First-principles data

VZr3C2P2 (P-3m1) by PET-MAD-S 1.6 (machine-learned potential) -> stiffness matrix element C44 155.1 GPa, Hill-averaged Poisson ratio 0.219, vL (polycrystal) 7.480 km/s, transverse sound velocity vt of the polycrystalline aggregate 4.487 km/s, Debye temperature ΘD from the average sound velocity 606.2 K
Cd2MgTe3 (Cc), -0.5% axial strain in the [010] direction by DFT-r2SCAN -> CBM effective mass 0.14 m_0
MoSbF6 (R-3) by PBEsol+U -> total magnetic moment per atom 0.38 μB/atom
Al2Cu2PtIrNi2 (P-4m2) by SG4 -> density of electronic states g(E) within roughly 0.2 eV on either side of the Fermi level 0.579 states/eV per atom
Ga3Co2Fe (P4/mmm), under biaxial strain of +3% in the (001) plane by DFT-r2SCAN -> DOS spin polarization near EF -16.34 %, largest single-site spin moment (m_max) 1.955 μ_B
Ru3V2Y (P4/mmm), under an applied pressure of 12 GPa by DFT (LDA) -> density of electronic states g(E) within roughly 0.2 eV on either side of the Fermi level 0.886 states/eV per atom
Pt3PdCo4 (P-6m2) by EAM (force field) (remark: without LO-TO splitting) -> highest Γ-point phonon frequency 275 cm^-1
Zn2IrMgO6 (R3) by DFT (LDA) -> density of electronic states g(E) within roughly 0.2 eV on either side of the Fermi level 0.616 states/eV per atom
VRuCoPd (Pmmm) by PET-OMat-S (machine-learned potential) -> cell volume per atom 13.1 Å³ per atom
Ni12AlSi3 (P4/mmm) by BEEF-vdW -> density of electronic states g(E) within roughly 0.4 eV on either side of the Fermi level 0.868 states/eV per atom
BiAgS2 (P4mm) by HSEsol -> calculated direct band gap 0.433 eV
Cu4ZnSn (P-1) by PET-OMat-S (machine-learned potential) -> compression modulus 102 GPa
CdPbS2 (P4/mmm) by BEEF-vdW -> density of electronic states g(E) within roughly 0.2 eV on either side of the Fermi level 0.133 states/eV per atom
In2LuYO6 (P-3m1) by DFT-HSE06 -> calculated energy gap 3.49 eV
HfSc5N5 (C2/m), under an applied pressure of 6 GPa by DFT-HSE06 -> density of electronic states g(E) within roughly 0.4 eV on either side of the Fermi level 0.223 states/eV per atom
TaSnVS6 (Cm) by r²SCAN+D3(BJ) -> ⟨d⟩ from the Ta site to its 6 NNs 2.463 Å